Simulation summary

Calculations on the reaction Ru(PhEt)(Et-chd) → RuC8H12(H)* + C8H10* (addition of the surface's N-H to its Et-chd ligand and its Ru, with what it took from the surface in brackets, in which further bonds part too; Ru(PhEt)(Et-chd) = (1-ethyl-1,4-cyclohexadiene)(ethylbenzene)ruthenium) on β-Si3N4(0001) with surface group densities of 6.0 nm⁻² (OH) and 6.0 nm⁻² (NH) (lateral cell area 1.50 nm², under 10 Pa of gas) with transition-state theory on optB88-vdW//r2SCAN+rVV10 (remark: r2SCAN+rVV10 missed its lab check on sticking probabilities; a higher saddle may lie on the way; a lower path may exist; a spin crossing wasn't calculated; the slab has a lower form; with estimated vibrations) yield a log10[k(250 °C)/s⁻¹] for the adsorbed precursor state reacting of -11.7.

With transition-state theory on rev-vdW-DF2//r2SCAN+rVV10, we obtain for the reaction Ru(EtCp)2 → Ru(EtCp)* + EtCp* (Ru(EtCp)2 = bis(ethylcyclopentadienyl)ruthenium) at a full inhibitor layer of pyridine (bound by pyridine → C5H4N* + ½ H2; 4.6 per nm²) on clean (110) facet of Mo (lateral cell area 1.54 nm², under 10 Pa of gas) (remark: not checked against measurements; from a constrained structure, not a true saddle; with estimated vibrations) a log10[k(250 °C)/s⁻¹] for the adsorbed precursor state reacting of -51.1.

Calculations on the reaction O-[C3H9Si]* + HfCl4 → O-HfCl3* + [C3H9Si]Cl at a full inhibitor layer of (dimethylamino)trimethylsilane (bound by SiMe3(NMe2) + H* → SiC3H9* + C2H7N; 0.7 per nm²) on methylated amorphous SiO2 (a model of SiOCH), with 2.8 Si-CH3 and 1.4 OH per nm² (1.45 nm² cell, gas at 10 Pa) with transition-state theory on HSE06-D3(BJ)//r2SCAN+rVV10 (remark: not checked against measurements; one patch of a glass that a learned potential made; the slab may have a lower form; with estimated vibrations) yield a log10[k(250 °C)/s⁻¹] for the adsorbed precursor state reacting of -1.0.

Calculations on the reaction HfI4 → HfI3* + I* on amorphous WO3 with 4.1 OH per nm² (a model of tungsten's native oxide) (1.46 nm² cell, gas at 10 Pa) with transition-state theory on rev-vdW-DF2//r2SCAN+rVV10 (remark: this method missed its lab check on sticking probabilities; from a constrained structure, not a true saddle; one patch of a glass that a learned potential made; with estimated vibrations) yield a log10[k(250 °C)/s⁻¹] for the adsorbed precursor state reacting of 10.7.

With transition-state theory on HSE06-D3(BJ)//r2SCAN+rVV10, we obtain for the reaction Hf(NMe2)4 → HfC8H24N4(H)* (in which the surface's O-H bond parts, with what it took from the surface in brackets; Hf(NMe2)4 = tetrakis(dimethylamido)hafnium) at a full inhibitor layer of pivalic acid (bound by tBuCOOH + OH* → C5H9O2* + H2O; 3.3 per nm²), less one molecule per cell, on OH-terminated amorphous HfO2 (6.7 OH nm⁻²) (lateral cell area 1.19 nm², under 10 Pa of gas) (remark: not checked against measurements; an unconfirmed saddle; one patch of a glass that a learned potential made; with estimated vibrations) a log10[k(250 °C)/s⁻¹] for the adsorbed precursor state reacting of 2.1.

With transition-state theory on HSE06-D3(BJ)//r2SCAN+rVV10, we obtain for the reaction C6H6N* + H2 → aniline + H* at a full inhibitor layer of aniline (bound by aniline + OH* → C6H6N* + H2O; 2.3 per nm²) on hydroxylated ZrO2(-111) in the monoclinic phase, with 4.5 bridging OH/nm² (lateral cell area 1.33 nm², under 10 Pa of gas) (remark: r2SCAN+rVV10 missed its lab check on layers' densities and losses; with estimated vibrations) a log10[k(250 °C)/s⁻¹] for the adsorbed precursor state reacting of 2.6.

With transition-state theory on optB88-vdW//r2SCAN+rVV10, we obtain for the reaction [C4H9O3P]H* + MoCl5 → [C4H9O3P]MoCl4* + HCl at a full inhibitor layer of butylphosphonic acid (bound by BuPO3H2 → PC4H10O3* + ½ H2; 5.6 per nm²) on bare TiN(100) slab (lateral cell area 1.78 nm², under 10 Pa of gas) (remark: not checked against measurements; from a constrained structure, not a true saddle; the adsorbed precursor is ionized, so this holds only at about one per cell; with estimated vibrations) a log10[k(400 °C)/s⁻¹] for the adsorbed precursor state reacting of -36.7.

Calculations on the reaction [C2HN3]H* + RuO4 → [C2HN3]ORuO2(OH)* at a full inhibitor layer of 1,2,4-triazole (bound by triazole → C2H2N3* + ½ H2; 5.4 per nm²) on clean (111) facet of Cu (lateral cell area 1.48 nm², under 10 Pa of gas) with transition-state theory on rev-vdW-DF2//r2SCAN+rVV10 (remark: not checked against measurements; from a constrained structure, not a true saddle; with estimated vibrations) yield a log10[k(250 °C)/s⁻¹] for the adsorbed precursor state reacting of -0.3.